* surface reaction C$_2$H$_5$_ads → CH$_3$CH_ads + H_ads on CoSi(100), Co/Si termination: r2SCAN+rVV10//rev-vdW-DF2 (remark: not checked against measurements; the slab's lower magnetic state isn't used) reaction energy for separately adsorbed reactants and products 0.25 eV